Simulation summary

When AgScW2O8 (P2/c) is calculated with DFT (r2SCAN), the volume is 12.2 Å³ per atom.
We ran DFT (r2SCAN) on UN (R-3m) and found that its magnetic moment is 0.00 μB per atom.
When MoCrC (P2_1/c) is calculated with DFT (r2SCAN), the bulk modulus is 208 GPa.
We ran DFT (LDA) on the (100) surface of ZrOs (Pm-3m) and found that its work function is 3.91 eV.
We ran DFT (r2SCAN) on W2AlC (P6_3/mmc) and found that its volume is 13.1 Å³ per atom.
We ran DFT (r2SCAN) on V3O7 (I4/mmm) and found that its volume is 11.6 Å³ per atom.
We ran hybrid DFT (HSE06) on Al2Te4O11 (P2_1/c) and found that its calculated band gap is 3.99 eV.
When CaNiAs (I4_1md) is calculated with DFT (r2SCAN), the shear modulus is 43 GPa and the Young's modulus is 111 GPa.
When AgIn5S8 (Pmma) is calculated with DFT (r2SCAN), the volume is 23.1 Å³ per atom.
When the (130) surface of Lu3Cu3Ga8 (Immm) is calculated with DFT (r2SCAN), the surface energy is 1.17 J/m².
We ran DFT (r2SCAN) on the (111) surface of Ho2NiSi3 (Fmmm) (no spin) and found that its work function is 4.08 eV.
When W31Zn (Fm-3m) is calculated with DFT (r2SCAN), the bulk modulus is 313 GPa.
When wurtzite InSb (start: HSE06) is calculated with G0W0 from HSE06, the least direct gap by G0W0 from HSE06 is 0.39 eV and the excess of the least direct gap over the band gap by G0W0 from HSE06 is 0.00 eV. Experiment gives InSb (zincblende, F-43m) a band gap of 0.18 eV (298 K).
We ran r2SCANh on Hg8Zn7NiO16 (C2/m) and found that its formation energy is -0.95 eV per atom.
When an Ag-on-Ga substitution in Ga7Te10 (R32) is calculated with the study of a defect (r2SCAN+rVV10, against HSE06's band edges), the defect's formation energy in mid-gap, under the growth that favours it is 0.54 eV.
When CrBO3 (R-3c) is calculated with DFT (r2SCAN), the formation energy is -2.52 eV per atom.
We ran DFT (r2SCAN) on a single tantalum impurity atom in V4SiC2 (Cmcm) and found that its heat of solution of Ta is -0.85 eV, its heat of solution of Ta at saturation is -0.28 eV and its change of volume by one atom of Ta is 4.3 Å³.
We ran HSEsol on Bi8Al16Se31S (P1) and found that its calculated band gap with spin-orbit coupling is 2.12 eV, its density is 5.11 g/cm³ and its energy above competing phases is 2 meV/atom.
When Hf2MoPd (Fm-3m) is calculated with DFT (r2SCAN), the bulk modulus is 171 GPa.
When Ba2Ag2Te3 (C2/m) is calculated with SCAN, the magnetic moment is 0.00 μB per atom.
We ran DFT (r2SCAN) on LaAu (Cmcm) and found that its shear modulus is 18 GPa and its Young's modulus is 50 GPa.
We ran r2SCAN+U on Ba2YCoO5 (P21/c) and found that its volume is 16.6 Å³ per atom.
We ran DFT (r2SCAN) on Co15GaB16 (Cm) and found that its magnetic moment is 0.00 μB per atom.
When an As-on-Se substitution in Au2(SeO3)2(SeO4) (Cmc2_1) is calculated with r2SCAN+rVV10, against HSE06's band edges, the defect's deepest level, from the nearer band edge is 0.93 eV, the defect's donor level, below the conduction-band bottom is 2.07 eV, the defect's acceptor level, above the valence-band top is 1.73 eV, the defect's classical barrier to capture is 0.85 eV and the peak energy of the acceptor's emission is 1.26 eV.
When RhI3 (C2/m) is calculated with DFT (r2SCAN), the electronic permittivity by r2SCAN is 8.09.
We ran DFT (r2SCAN) on Pd2GaTe (P21/c) and found that its calculated band gap is 0.00 eV.
When KCaAsO4 (R-3) is calculated with r2SCAN+rVV10, the magnetic moment is 0.00 μB per atom.
We ran DFT (r2SCAN) on the (111) surface of Fe8HfSe15 (P1) and found that its surface energy is 0.26 J/m².
When AgHg2InS4 (I-4) is calculated with hybrid DFT (HSE06), the calculated least direct gap is 0.90 eV and the calculated band gap with spin-orbit coupling is 0.87 eV.
We ran hybrid DFT (HSE06) on Nd2Pt2O7 (Fd-3m) and found that its density is 9.39 g/cm³ and its energy above competing phases is -86 meV/atom.
When interstitial Mg in orthorhombic CaTiO3 (Pnma) is calculated with the study of a defect (r2SCAN, against HSE06's band edges), the defect's formation energy in mid-gap, under the growth that favours it is -0.31 eV and the interstitial's formation energy in mid-gap, from its element is -1.10 eV.
When the (101) surface of ScCoGe (Pnma) is calculated with DFT (r2SCAN), the adsorption energy of whole CH4 in r2SCAN is -0.21 eV.